DFT results

When a neutral Mn-on-Si antisite (site 3 of 3) in Mn11Si5 in Pm-3m (32-atom cell, Si-rich) is calculated with r2SCAN meta-GGA (remark: doubtful), the formation energy is -0.4 eV.
When a neutral O interstitial (O$_{i}$) in Hf$_2$CrIn in #123 (relative to the pure elements, supercell of 32 atoms) is calculated with rVV10 (remark: doubtful: it includes the strain energy of another functional's geometry), the formation energy is -2.2 eV.
We ran r2SCAN meta-GGA on a neutral Mg vacancy (9-fold site) in MgCuAs in Pnma (48-atom cell, from the pure elements) (remark: doubtful) and found that its formation energy is 1.2 eV.
When a neutral Ag-on-Te antisite defect (Ag$_{Te}$) in Ag$_2$ZnSnS$_2$Te$_2$ in #42 (relative to the pure elements, supercell of 32 atoms) is calculated with HSE06 hybrid DFT (remark: doubtful: it includes the strain energy of another functional's geometry), the formation energy is 1.7 eV.
When a neutral Ge vacancy (V$_{Ge}$) in Nb$_2$Mn$_3$Ge in #166 (relative to the pure elements, supercell of 24 atoms) is calculated with mBEEF (remark: doubtful: it includes the strain energy of another functional's geometry), the formation energy is 3.8 eV.
We ran SevenNet-l3i5 (machine-learned potential) on a neutral Pt vacancy (V$_{Pt}$) in Co$_2$Pt$_3$Ni in #147 (relative to the pure elements, supercell of 36 atoms) and found that its formation energy is 1.0 eV.
When a neutral Se vacancy (site 3 of 3) in PdSe6Cl2 in P21/c (36-atom cell, from the pure elements) is calculated with MS-B86bl (remark: doubtful: it includes the strain energy of another functional's geometry), the formation energy is 0.3 eV.
When a neutral Pd interstitial in LaPd4P2 in P42/mnm (28-atom cell, from the pure elements) is calculated with optB88-vdW (remark: doubtful: it includes the strain energy of another functional's geometry), the formation energy is 2.9 eV.